Compound	Symmetry	System	Functional	Remark	Result
Ga₂PSb	I4̄2d	(110) surface, 16.3 Å thick layer	PBEsol	-	E_vac − E_CBM 4.15 eV
lapieite (NiCuSbS₃)	-	(010) surface, 11.1 Å thick layer	HSE06	-	valence band maximum below the vacuum level 5.65 eV
SnAg₂SbTe₄	P2/m	Mn_Sb, site fraction 1/4	r2SCAN	-	N(E) within ~0.4 eV of EF 0.304 states/eV per atom; DOS spin polarization near EF 12.12 %; total magnetic moment per cell 4.663 μB; max. atomic spin moment ms 4.531 μB
Sc6Sb5Te	C2/m	(010) surface, 18.5 Å film	r2SCAN	-	γ_surf 1.18 J/m^2
ZrMgN₂	I4₁/amd	(110) surface, 14.1 Å thick layer	HISS	-	E_vac − E_CBM 2.33 eV
GaTi₄N₂	Cmcm	O_N, x_O = 25%	LDA	-	N(E) within ~0.4 eV of EF 0.525 states/eV per atom
Co₂NbMg	Fm3̄m	(110) surface, 10.6 Å thick layer	HISS	-	N(E) within ~0.2 eV of EF 0.378 states/eV per atom; DOS spin polarization near EF 8.06 %; max. atomic spin moment ms 1.769 μB
Al₁₂Sr	I4/mmm	V_Sr⁰, supercell of 52 atoms	HISS	-	N(E) within ~0.4 eV of EF 0.342 states/eV per atom
Ni₂Co₅Mn₃	P4/mmm	(110) surface, 5.2 Å thick layer	HSE06	not the ground state; doubtful: it includes the strain energy of another functional's geometry	γ_surf 0.73 J/m^2
Pd₃Co	P4/mmm	(110) surface, 5.7 Å thick layer	PBEsol	-	net magnetic moment μ 0.75 μB per atom
Ni31Si12	P321	neutral Ni vacancy (site 8 of 8), 43-atom cell	HSE06	-	N(E) within ~0.4 eV of EF 0.393 states/eV per atom
Ti₂Ge	P6̄2m	(101̄0) surface, 17.9 Å thick layer	LDA	-	N(E) within ~0.2 eV of EF 0.919 states/eV per atom